{"compound": "Gd3GaO6", "space_group": "Cm", "method": "mBEEF", "remark": "doubtful: it includes the strain energy of another functional's geometry", "enthalpy of mixing ΔH_mix from the C2/m end members Ga2O3 and Gd2O3 [meV/atom]": 112.0}